Simulation summary

| formula | system | theory | remark | O-H bond length (charge state +3) [Å] | harmonic O-H stretch wavenumber (charge state +3) [cm-1] | anharmonic O-H stretch wavenumber (charge state +3) [cm-1] | harmonic O-D stretch wavenumber (charge state +3) [cm-1] | anharmonic O-D stretch wavenumber (charge state +3) [cm-1] |
|---|---|---|---|---|---|---|---|---|
| an O vacancy with added H near the interface of amorphous Al2O3 on monolayer MoS2 | 1.5 Å into the amorphous Al2O3 from interface 1 | r2SCAN+rVV10 | one site in one model; the passivant doesn't stay bonded at the defect; its depth differs with its charge; this method missed its lab check | 0.972 | 3565 | 3313 | 2595 | 2462 |